DFT results

Crystal; Symmetry; Case; Functional; Substitution energy [eV]
trigonal AlGa₃N₃P; P3m1; S_N defect (next to 1 Al and 3 Ga), on 1 of 12 sublattice sites; DFT (PBEsol); 1.82